Simulation summary

formula & case & functional & remark & result \\
\hline
interstitial H in amorphous In-Ga-Zn oxide (In:Ga:Zn = 1:3:6) & mean over sites, Fermi level at the conduction band minimum, against ½H2 & DFT-r2SCAN & a learned potential made the glass; not checked against measurements & formation energy (charge +1) -0.68 eV; formation energy (charge -1, counting only the hydride at -1) 0.91 eV \\
monoclinic HfO2(010) between TiN(001) electrodes & Ti atom (bonded to 1 H at 1.92 Å and 5 N at 2.01 to 2.14 Å; bonded to the added H; in the electrode's outer plane) at H on O's site (1.8 Å into the monoclinic HfO2(010) from the electrode's outer plane) in a stack & LAK ΔSCF on r2SCAN geometries & atoms' shifts narrowly missed their lab check; one small model of the interface; the stack has a lower, rebuilt form & core-level Ti 2p3/2 binding energy (from the Fermi level, calibrated to one measured line) 454.75 eV; core-level Ti 2p binding-energy shift (relative to the mean line inside the electrode without the defect) -0.22 eV \\
gaseous CoF2(OH) & name: difluoro(hydroxo)cobalt & ωB97X-D3(BJ) & - & zero-point energy 0.461 eV; lowest harmonic wavenumber 139 cm-1; highest harmonic wavenumber 3879 cm-1 \\
aqueous-phase scission of the gallium–oxygen bond in Ga(OH)$_2$(H$_2$O)-OGa(OH)$_2$(H$_2$O) (a molecular model for Ga$_2$O$_3$) by the H$_2$PO$_4$⁻ ion & 3 extra explicit H2O, [etchant] = 1 M, incoming ligand coordinates to the metal first & ωB97M-V/C-PCM//B3LYP-D4 & this method missed its lab check; includes the metal's uptake of water; the metal may hold too few waters; forms with a further bridge, which can be much lower, were left out & Gibbs energy of the reactant complex relative to the separated reactants (25 °C) -27.9 kJ/mol; Gibbs energy of the first transition state relative to the separated reactants (Ga-O forms, 25 °C) -16.6 kJ/mol; Gibbs energy of the intermediate relative to the separated reactants (with the bond whole and a new group other than water on the metal, 25 °C) -51.5 kJ/mol; Gibbs energy of the second transition state relative to the separated reactants (Ga-O breaks, 25 °C) -28.7 kJ/mol; Gibbs energy of the product complex relative to the separated reactants (25 °C) -28.6 kJ/mol \\
unmodified anatase TiO$_2$(101) & etch step *OH + *OH → *O + H2O(g) (H2O forming from OH and a neighbouring OH; once the site has reacted with 2 HCl), surface area of 1.16 nm² per cell & rev-vdW-DF2//r2SCAN+rVV10 & not checked against measurements; the initial surface may have a lower form & activation barrier 0.72 eV \\
Si(111) with a full monolayer of H, one bound to each top Si atom & surface Si atom (bonded to 3 Si, and to Mo of the adsorbate; level with the adsorbate-free surface's top heavy atom) beside the adsorbed product of the step Si-H* + MoO2Cl2 → Si-MoO2Cl* + HCl, surface concentration Γ = 0.87 nm⁻² & r2SCAN+rVV10 & the product may have lower forms & bond length Si-Si 2.35 Å; bond length Si-Mo (to the adsorbate) 2.55 Å \\
amorphous In-Ga-Zn oxide (In:Ga:Zn = 10:1:1) & In atom (bonded to 5 O; 2.51 Å from the defect) at an O vacancy holding one H (charge +1; as H on metal; the missing O was bonded to 4 In; nearest metals In at 2.2 Å, In at 2.2 Å, In at 2.5 Å, In at 3.1 Å and Zn at 3.4 Å) & DFT-r2SCAN & not checked against measurements; a learned potential made the glass; without the cell's charged background, about 0.2 eV higher per unit of positive charge; with the core hole its sign may differ & initial-state In 1s binding-energy shift (relative to its element's mean in the defect-free film) 0.19 eV; initial-state In 1s binding-energy shift (relative to the same atom without the defect) 0.16 eV \\
additional ruthenium atom in the amorphous In$_2$O$_3$ matrix & E$_F$ halfway between the valence and conduction band edges & DD-PBE0 on r2SCAN geometries & not checked against measurements; a learned potential made the glass; charge or spin leaves the guest in some cells; an electronic state is unsure & most stable charge state 4 e \\
Ru(0001)-p(2×2)-O (θ = 1/4, hcp sites) & Si atom (bonded to 3 H and N; Si-N 1.78 Å) of intact adsorbed trisilylamine, surface concentration Γ = 0.99 nm⁻² & r2SCAN on r2SCAN+rVV10 geometries & at best metastable, as a reacted form is lower & Bader charge of Si (ground state) 2.72 e; Bader charge of Si (with the core hole, counting its charge) 1.92 e; adsorbate's gain of Bader electrons with the core hole (which overstates the charge transfer) 0.46 \\
elementary step CH$_3$NH$_2$* + * → CH$_3$* + NH$_2$* on Ni(111) & - & harmonic transition-state theory on optB88-vdW//rev-vdW-DF2 & the same calculation in rev-vdW-DF2 missed its lab check on barriers & log10 of the forward rate constant in s⁻¹ (200 °C) -5.5; log10 of the forward rate constant in s⁻¹ (300 °C) -2.2; log10 of the forward rate constant in s⁻¹ (400 °C) 0.1; log10 of the backward rate constant in s⁻¹ (300 °C, per site at unit coverages) -2.6; log10 of the reaction probability per collision from the gas (300 °C) -9.1 \\
the gas-phase ion-pair formation e⁻ + GeCl2I → GeClI⁺ + Cl⁻ + e⁻ & - & CCSD(T)//ωB97X-D3(BJ) & not checked against measurements & thermochemical threshold energy at 0 K 7.95 eV \\
surface reaction MoO$_2$Cl$_2$* + Si* ⟶ MoO$_2$Cl* + SiCl* on the Mo(111) slab & - & rev-vdW-DF2 & - & Mo-Cl distance in the transition state (breaking bond) 3.12 Å; Cl-Si distance in the transition state (forming bond) 2.69 Å; magnitude of the transition state's imaginary frequency (rigid slab) 68 cm-1; net Bader charge on the adsorbate in the transition state -2.31 e; zero-point correction to the forward barrier -0.01 eV \\